Simulation summary

According to DD-RSH-CAM, In₄S₂Te₃Se in P1, triclinic has a calculated bandgap of 2.14 eV.

According to MS-PBEl, SnVS3Se in P3m1 (on the lattice of SnTaS3Se) has a calculated bandgap of 0.00 eV.

At the r2SCAN level, AgCuCdSnSe4 in I-4 (remark: doubtful) shows a lattice thermal conductivity (κ_xx + κ_yy + κ_zz)/3 at room temperature of 1.763 W/(m K), a κ_L perpendicular to c at room temperature of 1.864 W/(m K), a lattice thermal conductivity in the c direction at room temperature of 1.562 W/(m K) and an isotropic average of the lattice thermal conductivity tensor at room temperature in the absence of isotopic disorder of 1.770 W/(m K).

In the lab, ZnSe (F-43m) shows a formation enthalpy of -163 kJ/mol (298 K). According to r2SCAN, the zinc selenide ZnSe in I4/m, tetragonal has an enthalpy of formation of -0.71 eV/atom.

At the r²SCAN+rVV10 level, the barium magnesium gallium silicide BaMg₄Ga₂Si in P4/mmm, tetragonal shows an enthalpy of formation of -0.31 eV/atom.

At the HSE06 level, Lu₃ScS₄F₄ in I4mm, tetragonal shows a mass density of 7.122 g/cm^3, a mean NN distance of 2.497 Å, a lattice parameter a of 5.178 Å, a cell parameter along the c axis of 13.46 Å, an avg. distance from Sc to its 4 NNs of 2.407 Å and an avg. distance from Lu to its 4 NNs of 2.386 Å.

According to r2SCAN, SrAsH in P2₁/m, monoclinic (under biaxial strain of -1.6% in the (010) plane) has a total energy per atom referenced to zero strain of 2.626 meV/atom and an average in-plane normal stress (+ tensile, − compressive) of -1.204 GPa.

At the HSE12 level, Ag₂In₂SeS₃ in C2, monoclinic (+1.5% (001) biaxial strain, out-of-plane dimension fixed) shows a lowest optical-branch frequency at the BZ center (negative for an imaginary mode) of 39.37 cm⁻¹.

According to optPBE-vdW, ferroelectric LiNbO₃ (+2.4% [0001] uniaxial strain) has a total energy per atom referenced to zero strain of 3.398 meV/atom and a uniaxial stress (tension positive) of 4.436 GPa.

According to LDA, Al2S3 in C2/m has a V/N of 17.2 Å3/atom.

According to PBEsol, the Mo-W-Al compound MoWAl in Fmm2, orthorhombic (constrained to the TiWAl lattice) has an intrinsic resistivity at 300 K of 48.2 micro-ohm cm.

At the mBEEF level, PdIn in Pm-3m (-0.8% uniaxial strain along [110]) shows a V/N of 17.2 Å3/atom.